Computed values

At the r²SCAN level, Sc8RuCu2 (No. 2) shows an electronic DOS in a window of about ±0.4 eV centered on the Fermi energy of 0.718 states/eV per atom.
According to GGA-PBEsol, Ir substituting for Rh in RhPt5In2 (Pbam) (1 in 4) has an electronic DOS in a window of about ±0.4 eV centered on the Fermi energy of 0.768 states/eV per atom.